Calculated properties

Cu₂In₃ (P3̄m1, #164) was studied in r²SCAN, where its unit-cell parameter a equals 4.492 Å and its lattice constant c equals 5.510 Å.
Li substituting for Cu (14-fold site) in Cu17In2 (R-3m) (1 in 34) was studied in HSE06, where its electronic DOS in a window of about ±0.4 eV centered on the Fermi energy equals 0.258 states/eV per atom.
Within r²SCAN, a (110) slab of Ag₃Cu (P4/mmm, #123) (t_film = 6.0 Å) is found to have a surface energy per unit area of 1.10 J m-2.
Au substituting for Ni (site 4 of 4) in RhCoNi4Al6 (Pmm2) (1 in 8) was studied in PBEsol, where its substitution energy E_sub equals 1.01 eV.
Within rMS-RPBEl, NiSiSr (P4/nmm, #129) is found to have an electronic DOS in a window of about ±0.4 eV centered on the Fermi energy of 0.644 states/eV per atom.
Within MACE-MPA-0 (machine-learned potential), a 2D form of Ge₅S₆Sn is found to have a ΔE_mix vs. isostructural 2D GeS and 2D SnS of 0.204 meV per atom.
A (100) slab of Al₅W₂ (P4/mbm, #127) (t_film = 18.2 Å) was studied in HSE06 (remark: doubtful: it includes the strain energy of another functional's geometry), where its surface energy per unit area equals 2.26 J m-2.
BaF₆Si (Fm3̄m, #225) was studied in HSE06, where its calculated minimum direct band gap equals 9.043 eV.
A neutral O vacancy (site 3 of 3) in KH3Cu2P2O8F2 (C2/m) (36-atom cell, from the pure elements) was studied in r2SCAN+D3(BJ)-ATM, where its formation enthalpy equals 4.11 eV.
Within r²SCAN, neutral Cu_Si in Cu₂MgSi₂Sr (P3̄m1, #164) (24-atom cell, chemical potentials of the pure elements) is found to have a formation enthalpy of 0.68 eV.
Within HSE06, Te substituting for I in SrHOI (P63mc) (1 in 8) is found to have a substitution energy E_sub of 2.36 eV.
Within r²SCAN, neutral Zr_Na in Au₃NaTe₄Zr (P4̄3m, #215) (36-atom host supercell) (remark: doubtful: the moment doesn't fit the electron count, so bands are partly filled on this k-mesh) is found to have a calculated largest Eg near the Fermi energy of 0.517 eV and a calculated energy separation between the highest filled and lowest empty states of 0.000 eV.